Calculations on Mg4 Pb1 S1 Se4 (R3m, rhombohedral) with HSE (remark: doubtful: it includes the strain energy of another functional's geometry) yield a ΔH_f of -1.23 eV atom⁻¹. With GGA-PBEsol, we obtain for B2 Hf3 (P4/mbm, tetragonal) a ΔH_f of -0.49 eV atom⁻¹. With SG4, we obtain for monoclinic Nb6C5 a ΔH_f of -0.72 eV atom⁻¹. Calculations on Ca1 F6 In1 Na1 (P3, trigonal) with r2SCAN+rVV10 (remark: doubtful: it includes the strain energy of another functional's geometry) yield a ΔH_f of -3.40 eV atom⁻¹. With HSE, we obtain for La2 Na1 S1 Se3 Tl1 (C2/m, monoclinic) (C2/m ordered phase, 42% dissimilar pairs) a ΔH_f of -1.79 eV atom⁻¹. With r²SCAN, we obtain for PdFe (Pm-3m) (remark: not the ground state) a ΔH_f of -0.02 eV atom⁻¹. With DFT-LDA, we obtain for Mn2CrSi (I4/mmm) (remark: doubtful) a ΔH_f of -0.22 eV atom⁻¹. Calculations on Ag2 Ca1 Sn2 Y1 (P-3m1, trigonal) with r²SCAN yield a ΔH_f of -0.58 eV atom⁻¹.